{"compound": "Cd1 Hg4 S1 Te4", "space_group": "Imm2, #44", "method": "DFT (PBEsol)", "compression modulus [GPa]": 44}